{"formula": "β-Si3N4", "sg": "P63/m", "case": "B on Si's site next to C on Si's site, net spin 1 μB at charge -2 and 0 μB at charge -3", "xc": "HISS + one-dimensional multiphonon theory with HSE06 coupling", "remark": "the pair isn't bound at some charges; one vibration describes it poorly; from an extrapolated curve; other routes probably dominate; such values missed their lab check badly, and real capture can be far faster", "direct multiphonon hole capture cross-section at room temperature, charge state -3 [cm²]": 5e-21}
{"formula": "aluminum nitride", "case": "V_N–Zn_Al complex, total magnetization (μB): 0 for q = 0, 1 for q = -1", "xc": "DD-r²SCAN + one-dimensional multiphonon theory with HSE06 coupling", "remark": "from an extrapolated curve; such values missed their lab check badly, and real capture can be far faster", "electron-capture cross section of the 0 charge state at room temperature, direct multiphonon process [cm²]": 5.5e-16}
{"formula": "cadmium telluride", "case": "Ti_Cd, total magnetization (μB): 1 for q = +1, 2 for q = 0", "xc": "HSE06 + one-dimensional multiphonon theory", "remark": "other routes probably dominate; such values missed their lab check badly, and real capture can be far faster", "electron-capture cross section of the +1 charge state at room temperature, direct multiphonon process [cm²]": 3.5e-20, "electron-capture cross section of the +1 charge state at 150 K, direct multiphonon process [cm²]": 1.6e-22, "electron-capture cross section of the +1 charge state at 450 K, direct multiphonon process [cm²]": 4e-19, "electron trapping coefficient at room temperature via direct multiphonon emission, trap charge state +1 prior to capture [cm³/s]": 1.3e-12, "thermal activation energy of σn near 300 K, electron capture at q = +1 [eV]": 0.18, "direct multiphonon hole capture cross-section at room temperature, charge state 0 [cm²]": 3.3e-24}
{"formula": "alpha-Al2O3", "sg": "R-3c", "case": "Ta on Al's site, net spin 1 μB at charge +1 and 2 μB at charge 0", "xc": "HISS + one-dimensional multiphonon theory with HSE06 coupling", "remark": "other routes probably dominate; depends on where the coupling is taken; such values missed their lab check badly, and real capture can be far faster", "electron-capture cross section of the +1 charge state at room temperature, direct multiphonon process [cm²]": 2.7e-20}
{"formula": "indium phosphide", "case": "Nb_In, total magnetization (μB): 1 for q = +1, 2 for q = 0", "xc": "HISS + one-dimensional multiphonon theory with HSE06 coupling", "remark": "from an extrapolated curve; other routes probably dominate; such values missed their lab check badly, and real capture can be far faster", "direct multiphonon hole capture cross-section at room temperature, charge state 0 [cm²]": 9.2e-22}
{"formula": "diamond-cubic Ge", "sg": "Fd-3m", "case": "C on Ge's site next to P on Ge's site, net spin 1 μB at charge 0 and 0 μB at charge -1", "xc": "HISS + one-dimensional multiphonon theory with HSE06 coupling", "remark": "the pair isn't bound at some charges; such values missed their lab check badly, and real capture can be far faster", "electron-capture cross section of the 0 charge state at room temperature, direct multiphonon process [cm²]": 8.8e-15}
{"formula": "4H-silicon carbide", "sg": "P63mc, #186", "case": "H_i–Mg_Si complex, cubic-like Si lattice site (k), N↑ − N↓ = 2 at charge +1 and 1 at charge 0 (moments in μB), local-minimum but not lowest-energy structure at charge +1", "xc": "HISS + one-dimensional multiphonon theory with HSE06 coupling", "remark": "the carrier moves to other atoms on the way, and a lower barrier may exist; near or past the s-wave limit, so it only shows fast capture; such values missed their lab check badly, and real capture can be far faster", "direct multiphonon hole capture cross-section at room temperature, charge state 0 [cm²]": 4.2e-14}
{"formula": "beta-gallium oxide", "sg": "C2/m, #12", "case": "H_i–V_Ga complex, Ga site with O coordination number 4 and average bond distance 1.84 Å, supercell moment 2 μB for charge +2, 1 μB for charge +1", "xc": "r²SCAN + one-dimensional multiphonon theory with HSE06 coupling", "remark": "the same atoms are lower as another defect; one vibration describes it poorly; from an extrapolated curve; other routes probably dominate; such values missed their lab check badly, and real capture can be far faster", "electron-capture cross section of the +2 charge state at room temperature, direct multiphonon process [cm²]": 2.7e-16}
{"formula": "hexagonal lanthanum oxide", "case": "substitutional vanadium impurity at the La site, total magnetization (μB): 1 for q = +1, 2 for q = 0", "xc": "HISS + one-dimensional multiphonon theory with HSE06 coupling", "remark": "the host also self-traps holes; from an extrapolated curve; such values missed their lab check badly, and real capture can be far faster", "direct multiphonon hole capture cross-section at room temperature, charge state 0 [cm²]": 3.3e-20}
{"formula": "gallium nitride", "case": "V_Ga–Ge_Ga complex, total magnetization (μB): 1 for q = -1, 0 for q = -2", "xc": "r²SCAN + one-dimensional multiphonon theory with HSE06 coupling", "remark": "such values missed their lab check badly, and real capture can be far faster", "electron-capture cross section of the -1 charge state at room temperature, direct multiphonon process [cm²]": 7e-19}
{"formula": "C", "sg": "Fd-3m", "case": "Ti on C's site, net spin 1 μB at charge +1 and 0 μB at charge 0", "xc": "DD-r²SCAN + one-dimensional multiphonon theory with HSE06 coupling", "remark": "such values missed their lab check badly, and real capture can be far faster", "direct multiphonon hole capture cross-section at room temperature, charge state 0 [cm²]": 2.2e-14}
{"formula": "anatase titanium dioxide", "sg": "I41/amd, #141", "case": "Mn_Ti, total magnetization (μB): 3 for q = 0, 4 for q = -1", "xc": "HISS + one-dimensional multiphonon theory with HSE06 coupling", "remark": "the host also self-traps holes; other routes probably dominate; such values missed their lab check badly, and real capture can be far faster", "direct multiphonon hole capture cross-section at room temperature, charge state -1 [cm²]": 1.1e-19}
{"formula": "zinc-blende ZnS", "sg": "F-43m", "case": "P on S's site, net spin 1 μB at charge 0 and 0 μB at charge -1", "xc": "r²SCAN + one-dimensional multiphonon theory with HSE06 coupling", "remark": "from an extrapolated curve; other routes probably dominate; near or past the s-wave limit, so it only shows fast capture; such values missed their lab check badly, and real capture can be far faster", "direct multiphonon hole capture cross-section at room temperature, charge state -1 [cm²]": 1.2e-13}
{"formula": "zinc telluride", "case": "Sb_Zn, total magnetization (μB): 1 for q = +2, 0 for q = +1", "xc": "DD-r²SCAN + one-dimensional multiphonon theory with HSE06 coupling", "remark": "other routes probably dominate; such values missed their lab check badly, and real capture can be far faster", "direct multiphonon hole capture cross-section at room temperature, charge state +1 [cm²]": 2.4e-19}
{"formula": "hafnon (hafnium silicate)", "case": "Ni_Hf, total magnetization (μB): 3 for q = +1, 2 for q = 0", "xc": "DD-r²SCAN + one-dimensional multiphonon theory with HSE06 coupling", "remark": "such values missed their lab check badly, and real capture can be far faster", "direct multiphonon hole capture cross-section at room temperature, charge state 0 [cm²]": 1.6e-16}
{"formula": "zinc-blende GaAs", "sg": "F-43m", "case": "Os on Ga's site, net spin 1 μB at charge 0 and 2 μB at charge -1", "xc": "HISS + one-dimensional multiphonon theory with HSE06 coupling", "remark": "the spin is unsure; from an extrapolated curve; other routes probably dominate; such values missed their lab check badly, and real capture can be far faster", "electron-capture cross section of the 0 charge state at room temperature, direct multiphonon process [cm²]": 2.7e-20}
{"formula": "monoclinic HfO2", "sg": "P21/c", "case": "Si on Hf's site next to W on Hf's site, net spin 1 μB at charge -1 and 2 μB at charge -2, in a metastable form at charge -2", "xc": "r²SCAN + one-dimensional multiphonon theory with HSE06 coupling", "remark": "may be a broken-symmetry spin state; such values missed their lab check badly, and real capture can be far faster", "electron-capture cross section of the -1 charge state at room temperature, direct multiphonon process [cm²]": 2.8e-18}
{"formula": "diamond cubic Si", "sg": "Fd-3m", "case": "In on Si's site next to interstitial Ni, net spin 1 μB at charge 0 and 0 μB at charge -1, in a metastable form at charge -1", "xc": "DD-r²SCAN + one-dimensional multiphonon theory with HSE06 coupling", "remark": "other routes probably dominate; depends on where the coupling is taken; such values missed their lab check badly, and real capture can be far faster", "electron-capture cross section of the 0 charge state at room temperature, direct multiphonon process [cm²]": 4.2e-22}
{"formula": "zinc oxide", "case": "Pt_Zn, total magnetic moment 0 μB for q = 0 and 1 μB for q = -1, metastable configuration at q = 0", "xc": "HSE06 + one-dimensional multiphonon theory", "remark": "such values missed their lab check badly, and real capture can be far faster", "electron-capture cross section of the 0 charge state at room temperature, direct multiphonon process [cm²]": 1.5e-15, "electron-capture cross section of the 0 charge state at 150 K, direct multiphonon process [cm²]": 2.2e-16, "electron-capture cross section of the 0 charge state at 450 K, direct multiphonon process [cm²]": 3.1e-15, "electron trapping coefficient at room temperature via direct multiphonon emission, trap charge state 0 prior to capture [cm³/s]": 3.5e-08, "thermal activation energy of σn near 300 K, electron capture at q = 0 [eV]": 0.06}
{"formula": "cubic yttrium oxide", "sg": "Ia-3, #206", "case": "Zn_Y, Y site with O coordination number 6 and average bond distance 2.28 Å, supercell moment 1 μB for charge 0, 0 μB for charge -1", "xc": "HSE06 + one-dimensional multiphonon theory", "remark": "the same atoms are lower as another defect; the carrier changes its orbital on the way; the host also self-traps holes; from an extrapolated curve; near or past the s-wave limit, so it only shows fast capture; such values missed their lab check badly, and real capture can be far faster", "direct multiphonon hole capture cross-section at room temperature, charge state -1 [cm²]": 3.4e-14, "direct multiphonon hole capture cross-section at 150 K, charge state -1 [cm²]": 7.6e-14, "direct multiphonon hole capture cross-section at 450 K, charge state -1 [cm²]": 2e-14, "nonradiative hole capture coefficient at room temperature, direct multiphonon emission, for a centre initially in charge state -1 [cm³/s]": 2.3e-07, "Ea of the hole-capture cross-section σp(T) around 300 K (initial charge state q = -1) [eV]": -0.03}
{"formula": "ordered Hf0.5Zr0.5O2", "sg": "Pc, #7", "case": "Sb_Hf, total magnetization (μB): 1 for q = 0, 0 for q = -1", "xc": "r²SCAN + one-dimensional multiphonon theory with HSE06 coupling", "remark": "one charge is never the lowest (negative U); such values missed their lab check badly, and real capture can be far faster", "electron-capture cross section of the 0 charge state at room temperature, direct multiphonon process [cm²]": 2.5e-19}
{"formula": "IGZO", "sg": "P2/m, #10", "case": "N_O–Li_Zn complex, ordered cations, at the O site with nearest neighbours 2 Ga + 2 Zn (d_avg = 2.03 Å), spin moment 1 μB in the +1 charge state and 0 μB in the 0 charge state", "xc": "DD-r²SCAN + one-dimensional multiphonon theory with HSE06 coupling", "remark": "one charge is never the lowest (negative U); from an extrapolated curve; such values missed their lab check badly, and real capture can be far faster", "direct multiphonon hole capture cross-section at room temperature, charge state 0 [cm²]": 5.1e-16}
{"formula": "rhombohedral perovskite LaAlO₃", "case": "bismuth incorporated on the aluminum sublattice, net magnetization 0 μB (q = +2), 1 μB (q = +1)", "xc": "HISS + one-dimensional multiphonon theory with HSE06 coupling", "remark": "one charge is never the lowest (negative U); other routes probably dominate; such values missed their lab check badly, and real capture can be far faster", "electron-capture cross section of the +2 charge state at room temperature, direct multiphonon process [cm²]": 5.8e-19}
{"formula": "rutile germanium dioxide", "case": "V_O, total magnetization (μB): 1 for q = +1, 0 for q = 0", "xc": "DD-r²SCAN + one-dimensional multiphonon theory with HSE06 coupling", "remark": "one charge is never the lowest (negative U); other routes probably dominate; depends on where the coupling is taken; such values missed their lab check badly, and real capture can be far faster", "direct multiphonon hole capture cross-section at room temperature, charge state 0 [cm²]": 2.5e-24}
{"formula": "rutile SnO₂", "case": "rhenium incorporated on the tin sublattice, net magnetization 1 μB (q = +2), 2 μB (q = +1)", "xc": "DD-r²SCAN + one-dimensional multiphonon theory with HSE06 coupling", "remark": "depends on where the coupling is taken; such values missed their lab check badly, and real capture can be far faster", "direct multiphonon hole capture cross-section at room temperature, charge state +1 [cm²]": 3.9e-22}
{"formula": "monoclinic zirconia", "sg": "P21/c, #14", "case": "Zr_i, total magnetization (μB): 1 for q = +1, 0 for q = 0", "xc": "HISS + one-dimensional multiphonon theory with HSE06 coupling", "remark": "near or past the s-wave limit, so it only shows fast capture; such values missed their lab check badly, and real capture can be far faster", "electron-capture cross section of the +1 charge state at room temperature, direct multiphonon process [cm²]": 4e-13}